Computed values

| Compound | Case | Functional | Remark | log10 of the desorption rate constant in s⁻¹ at 200 °C | log10 of the desorption rate constant in s⁻¹ at 300 °C | log10 of the desorption rate constant in s⁻¹ at 400 °C |
|---|---|---|---|---|---|---|
| adsorbed CF4 on Ir(111) | - | detailed balance with unit sticking on optB88-vdW//rev-vdW-DF2 | the same calculation in rev-vdW-DF2 missed its lab check on binding energies | 12.6 | 12.8 | 13.0 |
| SiF2 adsorbed on Si-terminated CoSi2(111) | - | detailed balance with unit sticking on rev-vdW-DF2 | this method missed its lab check on binding energies | -3.6 | 0.0 | 2.4 |
| MoF3 on Si-terminated Mo5Si3(110) | - | detailed balance with unit sticking on RPBE//rev-vdW-DF2 | the same calculation in rev-vdW-DF2 missed its lab check on binding energies | -3.1 | 0.6 | 3.2 |
| adsorbed NHNH on Ru(10-15) | - | detailed balance with unit sticking on RPBE//rev-vdW-DF2 | the same calculation in rev-vdW-DF2 missed its lab check on binding energies | -3.6 | 0.1 | 2.7 |
| WOCl2 adsorbed on Si-terminated t-WSi2(112) | - | detailed balance with unit sticking on rev-vdW-DF2 | this method missed its lab check on binding energies; some starts fell apart, so it may be short-lived | -24.0 | -16.5 | -11.3 |
| AlH2Cl on Al-terminated RuAl(100) | - | detailed balance with unit sticking on RPBE//rev-vdW-DF2 | the same calculation in rev-vdW-DF2 missed its lab check on binding energies | -2.3 | 1.1 | 3.4 |
| Al(CH3CH(CH2)CH3)2F adsorbed on Al-terminated Al3Ta(110) | - | detailed balance with unit sticking on optB88-vdW//rev-vdW-DF2 | the same calculation in rev-vdW-DF2 missed its lab check on binding energies | -1.2 | 2.4 | 4.8 |
| HiPr-amd adsorbed on Al/Ni-terminated NiAl(110) | HiPr-amd: N,N'-diisopropylacetamidine | detailed balance with unit sticking on optB88-vdW//rev-vdW-DF2 | the same calculation in rev-vdW-DF2 missed its lab check on binding energies | 3.0 | 5.7 | 7.6 |
| Al(CH3)2Br/γ-TiAl(110) (Al-terminated) | - | detailed balance with unit sticking on rev-vdW-DF2 | this method missed its lab check on binding energies | 4.2 | 6.6 | 8.2 |
| adsorbed MoOCl2 on Mo(111) | - | detailed balance with unit sticking on optB88-vdW//rev-vdW-DF2 | the same calculation in rev-vdW-DF2 missed its lab check on binding energies | -49.0 | -37.1 | -28.9 |
| SiH3I adsorbed on Si/Ti-terminated C54-TiSi2(131) (axes a < b < c) | - | detailed balance with unit sticking on RPBE//rev-vdW-DF2 | the same calculation in rev-vdW-DF2 missed its lab check on binding energies; some starts fell apart, so it may be short-lived | 8.6 | 9.9 | 10.9 |
| ring-closed CH2CH2CH2CH2CH2 adsorbed on the silicon-terminated (110) face of Mo3Si | - | detailed balance with unit sticking on optB88-vdW//rev-vdW-DF2 | the same calculation in rev-vdW-DF2 missed its lab check on binding energies | 10.3 | 11.3 | 11.9 |
| adsorbed C2H4 on Rh(211) | - | detailed balance with unit sticking on RPBE//rev-vdW-DF2 | the same calculation in rev-vdW-DF2 missed its lab check on binding energies | 6.9 | 8.5 | 9.6 |
| Al(N(CH3)2)2(acac) adsorbed on the Al/Sc-terminated Al3Sc(111) surface | acac: acetylacetonate | detailed balance with unit sticking on r²SCAN+rVV10//rev-vdW-DF2 | the same calculation in rev-vdW-DF2 missed its lab check on binding energies | -2.4 | 1.6 | 4.4 |
| adsorbed IrF4 on Al/Ir-terminated IrAl(110) | - | detailed balance with unit sticking on RPBE//rev-vdW-DF2 | the same calculation in rev-vdW-DF2 missed its lab check on binding energies | -19.3 | -12.7 | -8.2 |
| SiFI3 on Si-terminated RhSi(011) in the MnP structure, indexed with b < a < c | - | detailed balance with unit sticking on r²SCAN+rVV10//rev-vdW-DF2 | the same calculation in rev-vdW-DF2 missed its lab check on binding energies; some starts fell apart, so it may be short-lived | 8.1 | 9.6 | 10.6 |